According to r2SCAN+U shifted to the HSE06 gap, rhombohedral Na4CoRh3O8 (space group R-3m) has a refractive index at long wavelengths of 2.27, an electronic permittivity of 5.14, a refractive index at 589 nm of 2.38, a birefringence at long wavelengths of 0.322, a birefringence at 589 nm of 0.383 and a Abbe number of 14.

According to r2SCAN+rVV10 shifted to the HSE06 gap, Rb2Mg2SeS2 (space group C2/m) has a refractive index at long wavelengths of 1.92, an electronic permittivity of 3.70, a refractive index at 589 nm of 1.99, a birefringence at long wavelengths of 0.042, a birefringence at 589 nm of 0.051 and an onset of direct absorption at 1 per μm of 3.80 eV.

According to r2SCAN+rVV10 shifted to the HSE06 gap, HgGeI4 (space group C2/m) has a refractive index at long wavelengths of 2.69, an electronic permittivity of 7.21, a refractive index at 589 nm of 3.09, a birefringence at long wavelengths of 0.072, a birefringence at 589 nm of 0.136 and an onset of direct absorption at 1 per μm of 2.24 eV.

According to r2SCAN+rVV10 shifted to the HSE06 gap, Na2Ru(OH)6 (space group P-3) has a refractive index at long wavelengths of 1.76, an electronic permittivity of 3.10, a refractive index at 589 nm of 1.81, a birefringence at long wavelengths of 0.064, a birefringence at 589 nm of 0.070 and an onset of direct absorption at 1 per μm of 2.39 eV.